Calculated properties

Calculations on an O atom (bonded to 3 In and 1 Ga; 3.65 Å from the defect) at an O vacancy (charge 0; the missing O was bonded to 3 In and 1 Ga; nearest metals In at 1.5 Å, Ga at 1.8 Å, In at 2.6 Å, In at 2.7 Å and Ga at 3.2 Å) in amorphous InGaZnO4 of low density (5.53 g/cm³) with LAK on r²SCAN geometries (remark: such values missed their lab check; a learned potential made the glass; includes a lasting rearrangement of the glass) yield a C_Q (e²qQ/h) of ¹⁷O of 1.39 MHz.